Computed values

| Compound | Space group | Theory | Formation energy [eV/atom] |
|---|---|---|---|
| HfRhSi | Pnma | r2SCAN+SOC | -1.12 |